| Formula | Space group | Theory | ε(0) | experiment |
|---|---|---|---|---|
| SrS$_{4}$O$_{13}$ | C2/c | r²SCAN+rVV10 | 5 | - |
| iodargyrite (AgI) | - | r²SCAN | 6 | static permittivity = 7 (β, wurtzite) |
| Li$_{2}$Ti(BO$_{3}$)$_{2}$ | R$\bar{3}$ | HSE | 17 | - |
| InMoO$_{4}$ | C2/m | r²SCAN+rVV10 | 66 | - |
| CaPbCl$_{4}$ | P4/mmm | r²SCAN+rVV10 | 16 | - |
| Na$_{2}$Ti$_{5}$O$_{11}$ | C2/m | GGA-PBEsol | 43 | - |
| YAgS2 | R-3m | r²SCAN+rVV10 | 22 | - |
| K2SnF6 | P31c | r²SCAN | 6 | - |
| Li$_{2}$TiWO$_{6}$ | Pc | r²SCAN | 34 | - |
| α-SnS | Pnma | r²SCAN+rVV10 | 28 | static permittivity = 32 (orthorhombic, distorted NaCl) |
| Cu$_{3}$VO$_{4}$ | Pmn2$_{1}$ | r²SCAN | 15 | - |
| ordered Rb$_{1.25}$Na$_{1.75}$LuF$_{6}$ | P1 | r²SCAN | 8 | - |